Calculated properties

crystal & symmetry & functional & average volume per atom [A^3/atom] \\
\hline
hexagonal CsLuBr3 & P6_3/mmc, no. 194 & r2SCAN meta-GGA & 35 \\